First-principles data

compound; symmetry; system; theory; remark; result
Cu4IrNb; F-43m, #216; -; r2SCAN+rVV10; -; atomic volume 12.5 A^3/atom
nitrogen; P63/mmc, #194; -; r2SCAN+rVV10; doubtful; hole effective mass (harmonic mean over directions) 3.333 m_0
HgGe2SnTe4; Cmmm; -; rMS-RPBEl; -; density of states within about 0.2 eV of the Fermi energy 0.362 states/eV per atom
MgHg2Zn3Se6; Cm; -; PET-OMAD-S (machine-learned potential); -; "Voigt–Reuss–Hill shear modulus 17.08 GPa; modulus of elasticity (Hill average) 46.36 GPa; VRH Poisson's ratio 0.357; vL (polycrystal) 3.562 km/s; transverse wave speed cT in a polycrystalline solid 1.678 km/s; Debye temperature derived from elastic moduli 192.3 K"
ordered Zr0.75Ti0.25S2; R-3m, #166; -; PET-MAD-S 1.6+D3(BJ) (machine-learned potential); -; atomic volume 22.3 A^3/atom
AgCrPd2; P4/mmm, #123; pressure: 8 GPa; OFR2; -; net magnetization 0.86 Bohr magnetons per atom
Cd4GeTe5; R-3m, #166; -; SevenNet-l3i5 (machine-learned potential); -; "C44 20.15 GPa; VRH Poisson's ratio 0.322; vL (polycrystal) 3.305 km/s; transverse wave speed cT in a polycrystalline solid 1.694 km/s; Debye temperature derived from elastic moduli 184.9 K"
Ga4HfTi2; Immm, #71; -; GGA-PBEsol; -; density of states within about 0.2 eV of the Fermi energy 0.461 states/eV per atom